Computed values

Formula & System & Method & Remark & Result \\
\hline
amorphous InGaZnO_x (In/Ga/Zn molar ratio 4/1/1) & O atom (of a hydroxyl; neighbours In at 2.25 Å (which has 6 O), In at 2.36 Å (6 O), In at 2.37 Å (4 O); H at 0.999 Å; 1.0 Å from the defect) at interstitial H (charge -1; as a hydroxyl; nearest metals In at 2.6 Å, In at 2.6 Å, In at 2.7 Å, Ga at 3.1 Å and In at 3.1 Å) & HSE06 on r²SCAN geometries & such values missed their lab check; a learned potential made the glass; metals trap two of the electrons, and in HSE06 such forms are almost never as stable as charge +1; includes a lasting rearrangement of the glass & ¹⁷O quadrupolar coupling constant C_Q -3.89 MHz; EFG tensor asymmetry 0.86 \\
a shorted capacitor of polar (Pca21) Hf0.5Zr0.5O2 (001) between RuAl(110) electrodes & 8 cation planes thick, ordered alloy, CsCl-type RuAl strained to fit the film, abrupt single-domain model, polarization counted from cubic fluorite, with 1/2 O removed and 1/2 F added for each outermost cation at its top interface, polarized toward the top interface, planes counted from the interface that the polarization points away from & r²SCAN+rVV10 & not checked against measurements & layer-resolved out-of-plane cation–anion polar shift (cation layer 2) 0.30 Å; layer-resolved out-of-plane cation–anion polar shift (cation layer 3) 0.31 Å; layer-resolved out-of-plane cation–anion polar shift (cation layer 4) 0.31 Å; layer-resolved out-of-plane cation–anion polar shift (cation layer 5) 0.32 Å; layer-resolved out-of-plane cation–anion polar shift (cation layer 6) 0.33 Å; layer-resolved out-of-plane cation–anion polar shift (cation layer 7) 0.33 Å \\
homogeneous gas reaction in which Zr(CH$_{3}$)Cl$_{3}$ and Al(CH$_{3}$)$_{3}$ swap ligands to yield Zr(CH$_{3}$)$_{2}$Cl$_{2}$ and Al(CH$_{3}$)$_{2}$Cl & - & collision-limit rate theory on PW6B95-D3(BJ)//ωB97X-D3(BJ) & not checked against measurements; no saddle was found, and the real rate may be far lower & log10 of the upper-bound bimolecular rate constant in cm³/(molecule·s) at 100 °C (high-pressure limit) -12.3; log10 of the upper-bound bimolecular rate constant in cm³/(molecule·s) at 200 °C (high-pressure limit) -11.5; log10 of the upper-bound bimolecular rate constant in cm³/(molecule·s) at 300 °C (high-pressure limit) -11.0; log10 of the upper-bound bimolecular rate constant in cm³/(molecule·s) at 400 °C (high-pressure limit) -10.6 \\
rhombohedral perovskite lanthanum aluminate & Si$_{\mathrm{Al}}$–Va$_{\mathrm{La}}$ complex, in its lowest form at each charge & DD-r²SCAN & its two charges lie on unlike sites or axes; not checked against measurements & transition level ε(−1/−2) measured from the VBM 1.13 eV \\